First-principles data

formula, space group, case, theory, remark, result
amorphous InGaZnO4, -, "H atom (neighbours Zn at 1.63 Å (which has 3 O), In at 2.09 Å (5 O), In at 2.44 Å (5 O); nearest O at 2.63 and 2.75 Å) at an O vacancy holding one H (charge +1; as H on metal; the missing O was bonded to 3 In and 1 Zn; nearest metals Zn at 1.8 Å, In at 2.2 Å, In at 2.3 Å, In at 2.5 Å and Zn at 3.0 Å)", r²SCAN, "such values missed their lab check, which had only other elements; a learned potential made the glass", quadrupole coupling C_Q of ²H 0.053 MHz; field-gradient asymmetry η 0.43
gas-phase dissociative ionization e⁻ + Sr(C5Me5) → Sr⁺ + C5Me5 + 2 e⁻, -, -, PBE0-D3(BJ)//ωB97X-D3(BJ), not checked against measurements, thermochemical threshold energy at 0 K 8.26 eV
the reaction TiCpCl* → TiCl* + (Cp)* on Si-terminated C49-TiSi2(021) (axes a < c < b), -, -, harmonic transition-state theory on optB88-vdW//rev-vdW-DF2, "the same calculation in rev-vdW-DF2 missed its lab check on barriers; the barrier may be far too high, as the path may not begin at the reactant's lowest pose; DFT didn't follow the whole path", "log10 of the backward rate constant in s⁻¹ (300 °C, per site at unit coverages) 9.4"
the reaction CHCHCHCHC(C)O* → CCHCHCHC(C)O* + H* on Ir(211), -, -, rev-vdW-DF2, not checked against measurements, reaction energy (each species adsorbed separately) -0.15 eV
an isolated pair of neutral N and Si atoms, -, "lowest electronic state found, head-on collision, by centre-of-mass energy", scalar-relativistic Hartree-Fock, not checked against measurements, distance of closest approach (at 1000 eV) 0.3058 Å
dissociation of adsorbed SiCl2OH into SiClOH* and Cl* on Si-terminated t-MoSi2(112) (tetragonal), -, -, r²SCAN+rVV10//rev-vdW-DF2, the same calculation in rev-vdW-DF2 missed its lab check; the saddle has no imaginary mode on a rigid slab, activation barrier from the adsorbed reactant 0.22 eV
initially clean AlN(10-10) with 4.3 adsorbed HBr molecules per nm², -, "removal of one surface atom as AlBr3(g), 0.93 nm² cell", RPBE//r²SCAN+rVV10, not checked against measurements; an upper bound, "removal energy (at the easiest site found, with any ligands taken from the surface) 5.41 eV"
"free-standing ZrO2 slab (parent phase: polar orthorhombic Pca21, orientation: (011), cation layers: 12)", -, "polar axis c, 1×2 cell, with 1 × (O²⁻ added on the positive face and O²⁻ taken off on the negative face) per 76 Å² cell", r²SCAN+rVV10, not checked against measurements, spacing between cation layers 1 and 2 (counted from the polarization's positive face) 1.496 Å; spacing between cation layers 2 and 3 (counted from the polarization's positive face) 1.882 Å; spacing between cation layers 3 and 4 (counted from the polarization's positive face) 1.750 Å; spacing between cation layers 4 and 5 (counted from the polarization's positive face) 1.803 Å; spacing between cation layers 5 and 6 (counted from the polarization's positive face) 1.779 Å; spacing between cation layers 6 and 7 (counted from the polarization's positive face) 1.799 Å
bare W(110), -, "dicarbonyl(cyclopentadienyl)cobalt adsorbed, 1.13 nm² cell", transition-state theory on r²SCAN+rVV10, the adsorbed molecule has a nearly broken bond, Arrhenius activation energy of molecular desorption (250 °C) 5.23 eV; log10 of the prefactor of molecular desorption in s⁻¹ (250 °C) 20.1; log10 of the rate constant of molecular desorption in s⁻¹ (150 °C) -42.3; log10 of the rate constant of molecular desorption in s⁻¹ (250 °C) -30.3; log10 of the rate constant of molecular desorption in s⁻¹ (350 °C) -22.3; log10 of the rate constant of molecular desorption in s⁻¹ (450 °C) -16.5
TiIrSi, Pnma, "r2SCAN structure, axes b < a < c", r²SCAN + spin-orbit coupling + Boltzmann transport with a constant mean free path, not checked against measurements, "transverse orbital magnetoresistance Δρ/ρ (averaged over three axes, with field times mean free path at 100 T nm) 1.4 %; transverse orbital magnetoresistance Δρ/ρ (averaged over three axes, with field times mean free path at 1000 T nm) 48 %; longitudinal orbital magnetoresistance Δρ/ρ (averaged over three axes, with field times mean free path at 100 T nm) 0.55 %; longitudinal orbital magnetoresistance Δρ/ρ (averaged over three axes, with field times mean free path at 1000 T nm) 15 %"
gaseous Ti(OMe)4, -, name: tetramethoxotitanium, ωB97M-V without VV10//ωB97X-D3(BJ), -, dipole moment 0.03 D
"Si-C bond breaking by acid hydrolysis (H3O⁺, aqueous) in the SiF3-CH3 cluster model of a low-dielectric-constant organosilicate", -, "2 further explicit waters, etchant at 1 mol/L, associative path", LC-ωPBE-D3(BJ)/SMD//B3LYP-D4, "this method missed its lab check; the change with temperature is unreliable; probably too high, as the hydronium must stay beside the bond", "log10 of the Eyring rate per bond in s⁻¹ (80 °C, 1 mol/L of etchant) -15.5; log10 of the Eyring rate per bond in s⁻¹ (160 °C, 1 mol/L of etchant) -11.9"
O-vacancy defect near the SiO2–4H-SiC(1-100) interface, -, "1.2 Å into the amorphous SiO2 from interface 2, at a site bonded to 2 Si", HSE, one site in one model; this method missed its lab check; includes rebonding, mass-weighted displacement ΔQ between the charge states (+2/0) 6.7 amu^½ Å
MoI3 adsorbed on Mo/N-terminated β-Mo2N(001), -, -, RPBE//rev-vdW-DF2, "the same calculation in rev-vdW-DF2 missed its lab check; some starts fell apart, so it may be short-lived", "adsorption energy (negative if bound) -3.33 eV; formation energy (against Mo(s), HI(g) and H2(g)) -2.99 eV"
"clean, 2×1-reconstructed (001) face of silicon", -, "band of the scissor of SiH2 bonded to Si (mixed with the scissor of SiH2 bonded to Ge and Si; one mode per cell) at the reacting site after the step Si2H6(g) → Si2H5* + H* (at the two atoms of one dimer (bare Si and bare Ge)), 2.4 nm² cell", GGA-PBEsol, the product may have lower forms, harmonic wavenumber 842 cm-1
bilayer of α-In2Se3-type Ga2Se3 (fourfold side up) on α-In2Se3-type Ga2Se3 (fourfold side down) midway between AbBcA BaCcB and AbBcA CbAaC stacking, -, "sites lettered from the bottom, anions in capitals", HSE06-D3(BJ) on r²SCAN+rVV10 geometries, "not checked against measurements; sensitive to the layer spacing, which this method didn't relax", energy relative to AbBcA BaCcB stacking 26.98 meV per unit cell
gaseous ClO2F, -, name: fluorodioxochlorine, ωB97M-V without VV10//ωB97X-D3(BJ), not checked against measurements, mean static electronic polarizability 4.19 Å³
supported Rh_6 cluster on bare RuAl(110), -, unreacted with the surface, RPBE, "the same calculation in r2SCAN+rVV10 missed its lab check; a larger cell may hold a lower, longer shape", energy of the heaped or upright form less the flat-lying form 1.10 eV
SnI3⁺ formation from gas-phase SnHI3 (e⁻ + SnHI3 → SnI3⁺ + H + 2e⁻), -, -, CCSD(T)//ωB97X-D3(BJ), not checked against measurements, thermochemical threshold energy at 0 K 10.34 eV
3C-silicon carbide, No. 216, "Pt substitutional on C, charge +2, no free-carrier scattering, 1e20 defects/cm³", r²SCAN + T-matrix and Boltzmann transport, this method missed its lab check on dopants that give free carriers, lattice thermal conductivity at 300 K (with only the defect's mass change) 165 W/(m K)
Co at the Σ7 (0001) twist grain boundary in hcp Ru, -, "substituting on the most open Ru site, one solute atom per 1.33 nm²", r²SCAN, this method missed its lab check, segregation energy from a substitutional site in bulk Ru (negative if bound) -0.33 eV
polar orthorhombic (Pca21) Hf0.5Zr0.5O2 with Gd on 6.25% of the cation sites and compensating vacancies on 1.56% of the O sites, -, "(111) film at +2% biaxial strain, one quasi-random Hf15Zr15Gd2O63 cell, single domain, axis 1 the long one and 3 along the polarization as counted from fluorite", DFT-LDA, not checked against measurements, piezoelectric constant e33 -1.38 C/m²; piezoelectric constant e31 -1.45 C/m²; piezoelectric constant e32 -1.66 C/m²; piezoelectric constant e15 -0.18 C/m²; piezoelectric constant e24 0.80 C/m²
"OH-terminated α-cristobalite SiO2(101) (single silanols, 4.9 OH/nm²)", -, "reaction O-H* + MoOCl4 → O-MoCl4(OH)*, 1.63 nm² cell, gas at 10 Pa", transition-state theory on r²SCAN+rVV10, this method missed its lab check on sticking probabilities; a higher saddle may lie on the way; with estimated vibrations, log10 of the prefactor of the reaction from the adsorbed state in s⁻¹ (250 °C) 12.9; log10 of the rate constant of the reaction from the adsorbed state in s⁻¹ (250 °C) 7.9
the gas-phase reaction [Bi(OH)3]2 → 2 Bi(OH)3, -, -, r²SCAN-D4//PBE0-D3(BJ), not checked against measurements, dissociation enthalpy at 298 K 88.0 kJ/mol
Cu2O(100) with 5.6 bridging OH per 100 Å² (model for the native oxide on copper), -, "full inhibitor layer of 3-hexyne (bound by hexyne + H* → C6H11*), 1.43 nm² cell, 2.8 molecules per nm²", optB88-vdW//r²SCAN+rVV10, r2SCAN+rVV10 missed its lab check on layers' densities and losses; this layer may not form, mean reaction energy per molecule -1.74 eV; reaction energy of putting back the most weakly held molecule -1.83 eV
isolated Cu atom adsorbed on the bare Ta termination of θ-TaN(0001), -, -, r²SCAN+rVV10, this method missed its lab check on barriers; the slab's magnetism may be an artefact, hopping diffusion barrier in the easiest direction 0.181 eV
two-atom system of uncharged Mg and Cr in free space, -, "lowest electronic state found, relative to the separate atoms", scalar-relativistic ωB97M-V, not checked against measurements, interaction energy (1.6 Å apart) 6.971 eV; interaction energy (1.8 Å apart) 3.571 eV; interaction energy (2 Å apart) 1.686 eV; interaction energy (2.2 Å apart) 0.651 eV; interaction energy (2.4 Å apart) 0.119 eV; interaction energy (2.6 Å apart) -0.123 eV
bulk SiGe (F-43m) in which 3.7% of the germanium sites are occupied by gallium (impurity density 8.7×10²⁰ cm⁻³), -, "ordered alloy, periodic array of neutral dopants, at the undoped r2SCAN lattice, no spin-orbit coupling", TASK on r²SCAN geometries, not checked against measurements, "dopant scattering potential for holes (rms matrix element times cell volume, between states 0.65 Å⁻¹ apart and 0.43 eV from the band edge) 41 eV Å³"
"freestanding (210)-oriented film of rocksalt MgO (Fm-3m, 14 cation layers thick)", -, bare, r²SCAN+rVV10, the same calculation in HSE06 missed its lab check; the k-mesh can miss a band edge, "ionisation energy (from the bulk band edge, mean of both faces) 5.61 eV"
gas-phase ligand exchange between MoF5 and Al(CH3)2Cl to form MoClF4 and Al(CH3)2F, -, -, ωB97X-D3(BJ), -, Mo-Cl distance (new bond in the first product) 2.21 Å; Mo-Cl Mayer bond order (new bond in the first product) 1.17; Hirshfeld charge on the Mo in the first product 0.98 e; Al-F distance (new bond in the second product) 1.67 Å; Al-F Mayer bond order (new bond in the second product) 1.06; Hirshfeld charge on the Al in the second product 0.65 e
non-crystalline HfO2 carrying 6.7 OH per nm² of surface, -, "surface Hf atom (bonded to 6 O, and to S of the adsorbate; 3.3 Å below the adsorbate-free surface's top heavy atom) beside intact adsorbed PhSH, coverage 0.84 per nm²", PBEsol ΔSCF on r²SCAN+rVV10 geometries, "its lab check passed, but had no case like this; one small patch, and a learned potential made the glass; its calibration, in a metal, may not carry over; less sure for a transition metal in a compound", "core-level Hf 4f7/2 binding energy (from the vacuum level of the adsorbate-free surface, calibrated to one measured line) 20.41 eV"
bare (110) face of molybdenum, -, "reaction Mo(cht)(CO)3 → Mo(cht)(CO)2* + CO* (Mo(cht)(CO)3 = tricarbonyl(cycloheptatriene)molybdenum), 1.12 nm² cell, gas at 10 Pa", transition-state theory on rev-vdW-DF2//r²SCAN+rVV10, this method missed its lab check on sticking probabilities; a higher saddle may lie on the way; the adsorbed molecule has a nearly broken bond, "Arrhenius activation energy of the reaction from the adsorbed state (250 °C) 0.49 eV; log10 of the rate constant of the reaction from the adsorbed state in s⁻¹ (250 °C) 7.7; log10 of the forward rate per site in s⁻¹, ignoring the reverse reaction (250 °C) 4.1"